Calculated properties

bare Ru(0001) slab, C atom (in C14H16Ru; bonded to H, 2 C and Ru, and to Ru of the surface) of reacted Ru(EtCp)2 (split into C14H16Ru (on Ru) and 2 × H (on Ru)), adsorbed at an areal density of 0.99/nm²; r²SCAN ΔSCF on r²SCAN+rVV10 geometries (remark: not checked against measurements; other products may be lower); C 1s core-level shift (CLS), vacuum-aligned by adding the adsorbate-free surface's work function, referenced to C bonded to H, 2 C and Ru in an isolated Ru(EtCp)2 molecule (heavy-neighbour distances 1.43, 1.43 and 2.18 Å): -0.28 eV; initial-state part of the C 1s shift (relative to C bonded to H, 2 C and Ru in gaseous Ru(EtCp)2, 1.43, 1.43 and 2.18 Å from its heavy neighbours, after adding the adsorbate-free surface's work function): 2.10 eV; final-state (screening) part of the C 1s shift (relative to C bonded to H, 2 C and Ru in gaseous Ru(EtCp)2, 1.43, 1.43 and 2.18 Å from its heavy neighbours, after adding the adsorbate-free surface's work function): -2.38 eV
NCCHO/Cu(111); rev-vdW-DF2 (remark: this method missed its lab check on binding energies); G$_{ads}$ (harmonic), 10 Pa, 200 °C: 0.54 eV; G$_{ads}$ (harmonic), 10 Pa, 300 °C: 0.80 eV; G$_{ads}$ (harmonic), 10 Pa, 400 °C: 1.05 eV
theta-Al$_{2}$O$_{3}$, hafnium-on-aluminum substitution, most stable geometry for each charge state; hybrid DFT (HSE06) (remark: the supercell may bias an open shell's anisotropy; not checked against measurements); strain derivative of the formation energy in charge state 0 under tensile biaxial strain in the (001) plane: -287 meV/%; strain derivative of the defect formation energy under uniaxial tension along [100], charge state 0: -72 meV/%
Ge (Fd-3m), coherent twin boundary on (111), under 2% compressive biaxial strain in the plane; DFT (r2SCAN); excess volume per unit fault area, ΔV/A: 0.005 angstrom
dissociative electron capture by gaseous SnF(OH) to give Sn(OH) + F⁻; r²SCAN-D4//ωB97X-D3(BJ) (remark: not checked against measurements); E$_{th}$ (thermochemical, 0 K): 2.05 eV
SiCl$_{4}$/chlorinated m-HfO$_{2}$($\bar{1}$11) with 2.3 terminal + 6.9 bridging Cl nm⁻², not dissociated, surface concentration 0.76E14 cm-2; RPBE-D3//r²SCAN+rVV10 (remark: not checked against measurements); energy of adsorption, negative when adsorption is favorable: -0.35 eV
missing O atom near the interface of amorphous Al$_{2}$O$_{3}$ with amorphous SiO$_{2}$, 3.7 Å deep in the a-Al$_{2}$O$_{3}$ layer measured from interface 1, bonded to 3 Al; hybrid DFT (HSE06) (remark: one site in one model; a metastable level; this method missed its lab check); thermodynamic transition level ε(+1/0) relative to the valence band maximum of amorphous Al$_{2}$O$_{3}$: 2.57 eV; depth of the (+1/0) defect level below the conduction band edge of amorphous Al$_{2}$O$_{3}$: 2.87 eV; thermodynamic transition level ε(+1/0) relative to the valence band maximum of amorphous SiO$_{2}$: 3.08 eV; depth of the (+1/0) defect level below the conduction band edge of amorphous SiO$_{2}$: 4.39 eV
the gas-phase ligand exchange AlCl3 + Al(N(CH3)2)3 → Al(N(CH3)2)Cl2 + Al(N(CH3)2)2Cl; r²SCAN-D4//ωB97X-D3(BJ) (remark: not checked against measurements); reaction enthalpy ΔH$_{r}$ (298 K): -30.3 kJ/mol
sp²-bonded amorphous BN with a single Ru interstitial, q = 0, average of the lowest-energy sites of the cells; DD-PBE0 on r²SCAN geometries (remark: not checked against measurements; the glass is a bond-switching model; the glass settled further in some cells); formation energy with μ_Ru set to the energy of an isolated Ru atom: -3.31 eV
aqueous cleavage of the Si-H bond of Si(SiH3)(NH2)(OH)-H (a cluster model of silicon with nitrogen) by HF2⁻, with 3 extra explicit water molecules and 1 M etchant, via an associative route; ωB97M-V/SMD//B3LYP-D4 (remark: this method missed its lab check); electronic energy of the exit-channel complex relative to the separated-reactant asymptote: -154.7 kJ/mol
low-density non-crystalline InGaZnO$_{4}$ (mass density 5.53 g/cm³), Ga atom (neighbours O at 1.85, 1.86, 1.93, 2.01 and 2.18 Å; nearest metal Zn at 2.77 Å; 3.26 Å from the defect) at interstitial H (charge 0; as H on metal; nearest metals Zn at 1.8 Å, Zn at 1.8 Å, Zn at 2.8 Å, Ga at 3.1 Å and Ga at 3.1 Å); DFT (r2SCAN) (remark: a learned potential made the glass; the structure isn't a minimum in HSE06; this form is never the stable one in HSE06); l = 0 component of the spin population in the atom's PAW augmentation sphere: -0.002 electrons; atomic p spin population (PAW sphere): -0.002 electrons; local d spin magnetization in the PAW sphere: 0.002 electrons
amorphous SiO2 with one OH group to six Si (modelled as Si36O75H6), one N2 molecule; PBE0-D3(BJ) on r²SCAN+rVV10 geometries (remark: not checked against measurements; the glass is a bond-switching model; in some cells the top is approximate, as no saddle converged, or the barrier is only a lower bound for its path); activation energy for permeation, from the gas phase to the top of the easiest path through the glass (median of 5 cells): 0.84 eV; migration barrier from the lowest-energy site to the highest saddle point on the most favorable path through the glass, median across 5 simulation cells: 1.07 eV
bcc W Σ3 (111)[1$\bar{1}$0] symmetric tilt GB with Co at the boundary, interstitial solute, areal density 5.75 nm⁻²; PBEsol+SOC + Landauer transport (remark: the same calculation in r2SCAN missed its lab check on pure metals' clean boundaries; may not be converged); ΔRA relative to the clean boundary: -0.21 fΩ m²; ASR (area-specific resistance): 1.23 fΩ m²; mean electron reflectivity: 49.3 %; specific Landauer conductance (per unit area): 0.4013 ×10¹⁵ S/m²
interstitial O atom beneath the Al$_{3}$Ta(110) surface with Al termination, 4.3 O/nm² adlayer (3 per cell), weakest-bound atom placed in its most stable position 2.15 to 5 Å beneath the surface, all others adsorbed; rev-vdW-DF2; lowest of three vibrational eigenfrequencies with only the O atom free to move: 226 cm^-1; intermediate frequency among the three frozen-host vibrational modes of the oxygen atom: 260 cm^-1; ν$_{max}$(O) (highest of 3 modes, fixed host): 457 cm^-1
polar orthorhombic (Pca21) Hf0.5Zr0.5O2 with Sc on 6.25% of the cation sites and compensating vacancies on 1.56% of the O sites, (001) film at -3% biaxial strain, one quasi-random Hf15Zr15Sc2O63 cell, single domain, axis 1 the long one and 3 along the polarization as counted from fluorite; r²SCAN+rVV10 (remark: not checked against measurements); C$_{44}$: 89 GPa; C$_{55}$: 101 GPa; C$_{66}$: 146 GPa
gaseous CrF4, name: chromium tetrafluoride; r²SCAN-D4//ωB97X-D3(BJ) (remark: not checked against measurements); vertical ionization energy: 11.61 eV; adiabatic ionization potential: 11.38 eV; VEA: 1.47 eV; adiabatic electron affinity (AEA): 2.76 eV; VDE of the anion: 3.78 eV